DFT results

Within GGA-PBE, La₂Te₂BrCl in P2₁/c, #14 ((2,2) superlattice) is found to have a mean interatomic distance between chlorine and its 12 nearest neighbouring atoms of 3.466 angstrom and a mean interatomic distance between bromine and its 12 nearest neighbouring atoms of 3.495 angstrom.